PBEsol run on AlBAs2 (R3m), -1% uniaxial strain along [1-100] finished: V/N = 18.0 Å^3/atom
PBEsol run on Ca2CoPtN2 (Pmmm) finished: V/N = 15.2 Å^3/atom